According to DFT (PBEsol), InGa3As3Sb (space group Cm) has a heat of formation of -0.20 eV/atom.

According to DFT (PBE), Sn2GeSiO8 (space group P2/m) has a mean interatomic distance between germanium and its 6 nearest neighbouring atoms of 1.934 Å and a mean interatomic distance between tin and its 6 nearest neighbouring atoms of 2.064 Å.